With GAM, we obtain for trigonal Nb₂Re₂Se₅Te₃ (space group P3m1) (in the Pt₂Re₂Se₅Te₃ lattice) (remark: doubtful) a largest spin moment on one atom of 0.468 μB. With PET-OMAD-S (machine-learned potential), we obtain for monoclinic Mg₂Zn₄Se₅Te (space group Cm) (biaxially strained by -1% in the (100) plane) an energy relative to the unstrained cell of 1.518 meV/atom and a mean in-plane stress, positive in tension of -1.009 GPa.